With GGA-PBEsol, we obtain for Zn6S3Se2Te (space group P31m) (remark: doubtful) an average high-frequency dielectric constant of 6.973, a directionally averaged lattice thermal conductivity κ$_L$ at 300 K of 11.27 W m⁻¹ K⁻¹, an in-plane (⊥ c) lattice thermal conductivity at 300 K of 11.48 W m⁻¹ K⁻¹, a phonon thermal conductivity along the c-axis at 300 K of 10.83 W m⁻¹ K⁻¹, a κ$_l$,avg (300 K, no isotope scattering) of 11.74 W m⁻¹ K⁻¹ and a n$_∞$ (orientational average) of 2.641.
Calculations on Mg$_4$ZnCdO$_6$ (space group C2/m, No. 12) with r²SCAN yield an average high-frequency dielectric constant of 3.648 and a n$_∞$ (orientational average) of 1.910.
Calculations on Mg2V2O7 (space group C2/m) (-0.5% biaxial strain in the (100) plane) with EV93 yield an average high-frequency dielectric constant of 4.108 and a n$_∞$ (orientational average) of 2.027.
Calculations on InPS$_3$ (space group Immm, No. 71) with r²SCAN yield an average high-frequency dielectric constant of 6.170 and a n$_∞$ (orientational average) of 2.484.
Calculations on SrB$_2$PtO$_6$ (space group R$\bar{3}$, No. 148) (P = 2 GPa) with HLE16 yield an average high-frequency dielectric constant of 4.398, a n$_∞$ (orientational average) of 2.097 and a linear birefringence (e-ray index minus o-ray index) of -0.538.
With BLYP, we obtain for GeZr$_2$O$_6$ (space group Cm, No. 8) an average high-frequency dielectric constant of 4.574 and a n$_∞$ (orientational average) of 2.139.
Calculations on anatase TiO$_2$ (space group I4$_1$/amd, No. 141) (+4.5% shear, axes [001] and [100]) with r²SCAN+D3(BJ)-ATM yield an average high-frequency dielectric constant of 6.015 and a n$_∞$ (orientational average) of 2.453. As measured, unstrained TiO2 (anatase, I41/amd) has an electronic permittivity of 6.25 (single crystal, from square of refractive index) and a refractive index of 2.52.
With GGA-PBEsol, we obtain for ordered Ba$_{0.5}$Sr$_{0.5}$Te (space group P4/mmm, No. 123) an average high-frequency dielectric constant of 6.252, a n$_∞$ (orientational average) of 2.501 and a linear birefringence (e-ray index minus o-ray index) of -0.002.
Calculations on Si$_2$CN$_4$ (space group Aea2, No. 41) (biaxially strained by +1% in the (001) plane, cell otherwise fixed) with EV93 yield an average high-frequency dielectric constant of 3.409 and a n$_∞$ (orientational average) of 1.846.
With DFT-LDA, we obtain for ordered Al$_{0.5}$In$_{0.5}$O (space group I4mm, No. 107) an average high-frequency dielectric constant of 4.840, a n$_∞$ (orientational average) of 2.200 and a linear birefringence (e-ray index minus o-ray index) of 0.183.
With r²SCAN, we obtain for Ac$_4$N$_2$O$_3$ (space group C2/m, No. 12) an average high-frequency dielectric constant of 5.115 and a n$_∞$ (orientational average) of 2.262.
Calculations on LaLuCu$_2$O$_2$Se$_2$ (space group P4mm, No. 99) with PBEsol+U yield an average high-frequency dielectric constant of 8.057 and a n$_∞$ (orientational average) of 2.838.
Calculations on Cs3RbAg2Bi2 (space group Pm) with GGA-PBEsol (remark: doubtful) yield an average high-frequency dielectric constant of 7.877 and a n$_∞$ (orientational average) of 2.807.
Calculations on BaCaTi$_2$O$_6$ (space group R3, No. 146) with AK13 yield an average high-frequency dielectric constant of 4.410, a n$_∞$ (orientational average) of 2.100 and a linear birefringence (e-ray index minus o-ray index) of -0.236.
With GGA-PBEsol, we obtain for In$_2$PbGeI$_4$Br$_2$ (space group Cm, No. 8) (remark: doubtful) an average high-frequency dielectric constant of 7.884 and a n$_∞$ (orientational average) of 2.808.
Calculations on HfZrGe$_2$O$_8$ (space group I$\bar{4}$m2, No. 119) with r²SCAN+D3(BJ)-ATM yield an average high-frequency dielectric constant of 4.077, a n$_∞$ (orientational average) of 2.019 and a linear birefringence (e-ray index minus o-ray index) of 0.096.